DFT results

| Formula | Symmetry | System | Theory | σ_true (tension, ε = 25%) [GPa] | σ_true (tension, ε = 27.5%) [GPa] |
|---|---|---|---|---|---|
| TiN | #225 | ordered alloy with Ir substituting for 1 of 8 Ti atoms, neutral Ti7IrN8 cell of symmetry Fm-3m, in tension along [100], other stresses relaxed | RPBE | 19.6 | 19.0 |